Computed values

1. HfSn4S3Se7 in P3m1, #156, neutral Se vacancy (site 7 of 7), supercell size: 45 atoms, reference: pure elements: PET-OMat-S+D3(BJ) (machine-learned potential) formation energy E_f 1.33 eV
2. ZrSn2Se6, neutral Se-on-Sn antisite in a sheet, 36-atom cell, from the pure elements: r²SCAN+SOC (remark: doubtful: it includes the strain energy of another functional's geometry) formation energy E_f 1.73 eV
3. CsAuTeSe2 in C2/c, neutral Te vacancy, 30-atom cell, from the pure elements: r²SCAN+rVV10+SOC (remark: doubtful: it includes the strain energy of another functional's geometry) formation energy E_f 0.72 eV
4. Al5Sb3Te3 in Pmm2, #25, neutral antisite Te on the Sb sublattice (site 2 of 2), supercell size: 44 atoms, reference: pure elements: r2SCAN (remark: doubtful) formation energy E_f 0.84 eV
5. Ta3W13 in Amm2, #38, neutral Ta vacancy (next to 1 Ta and 7 W), 32-atom host supercell, Ta-rich regime: r2SCAN formation energy E_f 4.85 eV
6. Y8As3PS3 in R-3m, #166, neutral native P interstitial, supercell size: 30 atoms, reference: pure elements: PBEsol formation energy E_f -3.64 eV
7. Zr3Nb2Ge3 in P63/mcm, #193, neutral Nb vacancy, supercell size: 32 atoms, reference: pure elements: PBEsol formation energy E_f 2.21 eV
8. ScTi4Rh5 in P4/mmm, neutral Ti vacancy (14-fold site), 40-atom cell, from the pure elements: r²SCAN-L (remark: doubtful: it includes the strain energy of another functional's geometry) formation energy E_f 1.43 eV
9. Sr2Pt3AgSn4 in P-4m2, neutral Sr vacancy, 30-atom cell, from the pure elements: PET-OMAD-S (machine-learned potential) formation energy E_f 3.39 eV
10. In5P3AsSb in Cm, #8, neutral P vacancy (site 2 of 3), supercell size: 30 atoms, reference: pure elements: PET-OMAD-S (machine-learned potential) formation energy E_f 2.12 eV
11. Y2RhPt5 in Pbam, #55, neutral H interstitial, supercell size: 32 atoms, reference: pure elements: LDA (remark: doubtful: it includes the strain energy of another functional's geometry) formation energy E_f -0.78 eV
12. In6SSe8 in Cm, neutral Se vacancy (site 3 of 8), 45-atom cell, from the pure elements: r²SCAN+D3(BJ) (remark: doubtful: the cells may differ in a second way, such as a distortion that only some of them made, so their differences needn't come from the stated change) formation energy E_f 1.63 eV